{"formula": "HfTeSe", "sg": "P3m1, No. 156", "xc": "rev-vdW-DF2", "density [g cm⁻³]": 7.780, "average nearest-neighbour interatomic distance [Å]": 2.742, "length of lattice vector a [Å]": 3.826, "lattice constant c [Å]": 6.482, "average nearest-neighbor distance at the 6-coordinate Hf site [Å]": 2.779}
{"formula": "ordered InSb0.75P0.25", "sg": "P-43m, No. 215", "xc": "PBE", "bulk modulus B [GPa]": 41}
{"formula": "Ba2HfO4", "sg": "I4/mmm, No. 139", "xc": "PBE", "formation energy from the elements [eV/atom]": -3.12}
{"formula": "HgZn2O3", "sg": "R3, No. 146", "xc": "vdW-DF-C09", "formation energy from the elements [eV/atom]": -1.18}